single Cl adatom on one-layer WS2 | r2SCAN+rVV10 | shortest interatomic distance to S at the top of the lowest hopping barrier 3.04 Å | h_TS of the easiest hop (zero at the clean surface's outermost atom) 2.53 Å | Bader charge at the saddle point of the lowest-barrier hop -0.35 e | magnitude of the Hirshfeld atomic spin population N↑ − N↓ of the adatom at the easiest hop's saddle point 0.53 μ_B